- decomposition of surface-bound CH3CH(CH3)OH to surface-bound CH3CH(CH3)O and H on Rh(111) with 3.0 coadsorbed CH2CHCH2 per nm², supercell area of 1.01 nm²: r2SCAN+rVV10//rev-vdW-DF2 (remark: the same calculation in rev-vdW-DF2 missed its lab check on clean surfaces' barriers; the slab's lower magnetic state isn't used; it binds differently on the clean surface) ETS(covered) − ETS(clean), both relative to the gas phase 0.05 eV
- hydrogen loss from adsorbed CH3CH(CH3)OH (CH3CH(CH3)OH* → CH3CH(CH3)O* + H*) on the Ru(0001) slab carrying 1.9 preadsorbed C5H4Me groups per nm², supercell area of 1.59 nm²: optB88-vdW//rev-vdW-DF2 (remark: the same calculation in rev-vdW-DF2 missed its lab check on clean surfaces' barriers; the clean surface's cell may differ in width) ETS(covered) − ETS(clean), both relative to the gas phase -0.06 eV
- the reaction Ir(CH2CHCH2)3* + H* → Ir(CH2CHCH2)2* + CH3CHCH2* on Ir(211) precovered with 5.5 H per nm², 1.82 nm² cell: optB88-vdW//rev-vdW-DF2 (remark: the same calculation in rev-vdW-DF2 missed its lab check on clean surfaces' barriers; only an estimate, as no saddle converged; the clean surface's cell may differ in width; the clean surface's value is doubtful) ETS(covered) − ETS(clean), both relative to the gas phase 1.80 eV
- the reaction SiH3N(CH3)2* → SiH2N(CH3)2* + H* on Si-terminated TaSi2(10-12) precovered with 7.9 CH3 per nm², 1.53 nm² cell: rev-vdW-DF2 (remark: this method missed its lab check on clean surfaces' barriers; the layer has a lower arrangement that the search missed; the surface itself rearranges; it binds differently on the clean surface) ETS(covered) − ETS(clean), both relative to the gas phase 1.91 eV
- the reaction Ni(CH2CHCH2)2* → Ni(CH2CHCH2)* + CH2CHCH2* on Ni-terminated δ-Ni2Si(100) (axes b < a < c) precovered with 6.7 CH3 per nm², 1.05 nm² cell: optB88-vdW//rev-vdW-DF2 (remark: the same calculation in rev-vdW-DF2 missed its lab check on clean surfaces' barriers; the layer rearranges into a higher form than its reference, and a lower one may exist; DFT didn't follow the whole path; it binds differently on the clean surface) ETS(covered) − ETS(clean), both relative to the gas phase 3.50 eV
- the reaction Cu(hfac)(cod)* → Cu(cyclo[CH2CH2CHCHCH2CHCHCH])(hfac)* + H* on Al-terminated θ-CuAl2(001) precovered with 13.7 H per nm², 1.83 nm² cell, cod: 1,5-cyclooctadiene, hfac: hexafluoroacetylacetonate: optB88-vdW//rev-vdW-DF2 (remark: the same calculation in rev-vdW-DF2 missed its lab check on clean surfaces' barriers; the surface itself rearranges; the layer rearranges into a higher form than its reference, and a lower one may exist; may include a further rebuilding of the surface; it binds differently on the clean surface) ETS(covered) − ETS(clean), both relative to the gas phase 0.63 eV
- Langmuir–Hinshelwood step H2O* + Cl* → HCl* + OH* on the (110) surface of Mo precovered with 8.9 Cl per nm², supercell area of 1.12 nm²: optB88-vdW//rev-vdW-DF2 (remark: the same calculation in rev-vdW-DF2 missed its lab check on clean surfaces' barriers; the layer rearranges into a higher form than its reference, and a lower one may exist; it binds differently on the clean surface; the clean surface's value is doubtful) ETS(covered) − ETS(clean), both relative to the gas phase 1.34 eV
- reaction Ni(EtCp)2* → Ni(EtCp)* + (EtCp)* on Ni/Si-terminated NiSi(111) precovered with 3.9 I per nm², supercell area of 1.54 nm²: r2SCAN+rVV10//rev-vdW-DF2 (remark: the same calculation in rev-vdW-DF2 missed its lab check on clean surfaces' barriers; the barrier may be too high, as the path starts above the reactants' lowest state; the clean surface's value is doubtful) ETS(covered) − ETS(clean), both relative to the gas phase 1.17 eV
- cleavage of SiH4* into SiH3* + H* on a tetragonal MoSi2(112) slab terminated by Si and pre-covered by 1.8 C6H6 per nm², supercell area of 1.65 nm²: RPBE//rev-vdW-DF2 (remark: the clean surface's cell may differ in width; it binds differently on the clean surface) ETS(covered) − ETS(clean), both relative to the gas phase -0.02 eV
- SiH3CH3(ads) → SiH2CH3(ads) + H(ads) on iPr-dad-precovered (0.6 nm⁻²) Co/Si-terminated CoSi(100), 1.56 nm² cell, iPr-dad: 1,4-diisopropyl-1,4-diazabutadiene: RPBE//rev-vdW-DF2 (remark: the clean surface's value is doubtful; the clean surface's cell may differ in width) ETS(covered) − ETS(clean), both relative to the gas phase 0.15 eV
- Si3H8* → SiH3SiH2SiH2* + H* elementary reaction on Si-terminated CoSi2 ((111) facet) with 4.0 cyclopentadienyl groups per nm² preadsorbed, supercell area of 1.49 nm²: optB88-vdW//rev-vdW-DF2 (remark: the same calculation in rev-vdW-DF2 missed its lab check on clean surfaces' barriers; the layer has a lower arrangement that the search missed; the clean surface's cell may differ in width; the clean surface's value is doubtful) ETS(covered) − ETS(clean), both relative to the gas phase 0.87 eV
- the reaction SiH3N(CH3)2* → N(CH3)2* + SiH3* on Si-terminated PtSi(011) (axes b < a < c) precovered with 3.8 CH2CHCH2 per nm², 1.58 nm² cell: RPBE//rev-vdW-DF2 (remark: it binds differently on the clean surface) ETS(covered) − ETS(clean), both relative to the gas phase 1.35 eV
- reaction Si3H8* → SiH3SiH2SiH2* + H* on Si-terminated IrSi(011) (axes b < a < c) precovered with 5.1 F per nm², supercell area of 1.57 nm²: r2SCAN+rVV10//rev-vdW-DF2 (remark: the same calculation in rev-vdW-DF2 missed its lab check on clean surfaces' barriers; the clean surface's value is doubtful) ETS(covered) − ETS(clean), both relative to the gas phase -0.13 eV
- decomposition of Si3H8* to SiH3SiHSiH3* + H* over silicon-terminated Mo3Si(110) with preadsorbed bromine (7.4 atoms/nm²), supercell area of 1.35 nm²: rev-vdW-DF2 (remark: this method missed its lab check on clean surfaces' barriers; the saddle has no imaginary mode on a rigid slab; it binds differently on the clean surface) ETS(covered) − ETS(clean), both relative to the gas phase 2.31 eV